regular C-C bond with added 2 H near the interface of SiO<sub>2</sub> on the polar faces of 4H-SiC (model 4), 1.1 Å from the SiO<sub>2</sub>/4H-SiC(0001) Si-face interface (interface 1), on the 4H-SiC side; r²SCAN (remark: one site in one model; a metastable level in HSE06; the same calculation in HSE06 missed its lab check); ε(-1/-2) − E<sub>VBM</sub>, 4H-SiC: 2.21 eV
C-site vacancy in the interface region of Al<sub>2</sub>O<sub>3</sub> on a 4H-SiC(0001) substrate, site bound to 4 Si in 4H-SiC, 1.4 Å from interface 1, where its (0001) silicon face meets Al<sub>2</sub>O<sub>3</sub>; HSE (remark: one site in one model; this method missed its lab check); ε(0/-2) − E<sub>VBM</sub>, 4H-SiC: 2.92 eV; 0/-2 charge-transition level with respect to the 4H-SiC CBM, positive below it: 0.21 eV; 0/-2 CTL referenced to the VBM of amorphous Al<sub>2</sub>O<sub>3</sub>: 4.51 eV; conduction band minimum of amorphous Al<sub>2</sub>O<sub>3</sub> minus the (0/-2) charge transition level: 0.93 eV